DFT results

crystal & system & method & remark & mean I nearest-neighbour bond length [angstrom] & shortest I nearest-neighbor distance [angstrom] & longest bond length around I [angstrom] & I off-centering distance [angstrom] & average first-shell distance around the replaced atom in the undoped lattice [angstrom] \\
\hline
InGaZnO4 (R3m) with I on 1.56% of the O sites (7.7×10²⁰ cm⁻³) & crystal with Ga and Zn in separate layers, periodic array of neutral dopants, site beside 1 Ga and 3 Zn, at the undoped r2SCAN lattice, site symmetry 3m & DFT (r2SCAN) & not checked against measurements & 2.582 & 2.560 & 2.646 & 0.36 & 1.988 \\